DFT results

K3Ba2NpS6 (space group C2/m) by r2SCAN+rVV10 -> mean atomic volume 29.9 Å³/atom
Ac2Ni2I (space group P-6m2) by r2SCAN+rVV10 -> color coordinate L* 72, CIELAB red-green coordinate a* 0.00, b* value 2, chroma (C*_ab) 2